First-principles data

monoclinic ScSbO4 (space group C2/c, no. 15) by r²SCAN → electron DOS mass m_de 0.49 m0, N_c at 300 K 8.5e+18 cm⁻³, spacing of the two lowest CBs 0.73 eV, effective hole mass 3.9 m0, m_dh* 4.4 m0, N_v at 300 K 2.3e+20 cm⁻³
triclinic RbMnSn2Br8 (space group P-1, no. 2) by HSE06 → calculated E_g 0.00 eV